amorphous HfO2 with 6.7 OH per nm², C atom (in a molecule with no bond to the surface; bonded to 3 H and C; one of 2 alike) of intact adsorbed Ru(EtCp)2, coverage 0.84 per nm² / r2SCAN ΔSCF on r2SCAN+rVV10 geometries (remark: its lab check passed, but had no case like this; one small patch, and a learned potential made the glass) / C 1s core-level binding energy (CLBE, from the surface's pre-adsorption vacuum level, aligned to one measured peak): 289.15 eV
Hf(NH)F₂(a) → HfNF₂(a) + H(a) on HfN(100)-Hf/N / harmonic transition-state theory on rev-vdW-DF2 (remark: this method missed its lab check on barriers; the barrier may be too low, as DFT didn't follow the whole path) / log10 of the forward rate constant in s⁻¹ at 200 °C: 2.0 / log10 of the forward rate constant in s⁻¹ at 300 °C: 3.7 / log10 of the forward rate constant in s⁻¹ at 400 °C: 5.0 / log10 of the reverse rate constant in s⁻¹ at 300 °C, per site at unit coverages: 5.1
otherwise clean AlN(10-10), reaction GaCl3(g) + NH2* → NH(GaCl2)* + HCl(g) (exchange with a surface group; the two bonds swap partners) at a surface Al atom, a neighbouring N bears H, 1.23 nm² cell / rev-vdW-DF2//r2SCAN+rVV10 (remark: not checked against measurements; the products lie above the transition state; the reference surface relaxed to a lower form; the saddle covers only part of the step; the surface rearranged as it relaxed) / energy barrier measured from the adsorbed state: 2.21 eV / relative energy of the transition state (zero = separated reactants): -1.26 eV / effective energy barrier including the desorption step (largest climb from any state to any later state): 2.80 eV
rutile GeO2 [P42/mnm], Os on Ge's site, in its lowest form at each charge / HSE06 hybrid DFT (remark: not checked against measurements) / relaxation volume ΔV_rel of the 0 charge state: 5.0 Å³